[r2SCAN] Al12PdZn3 [P4/mmm]: ωp = 8.59 eV, r.m.s. Fermi speed = 11.1 ×10⁵ m/s, interconnect figure of merit ρλ = 7.97 ×10⁻¹⁶ Ω m², minimum plasma frequency = 7.25 eV, plasma frequency along the direction where it is highest = 9.18 eV, best-axis ρλ = 7.22 ×10⁻¹⁶ Ω m²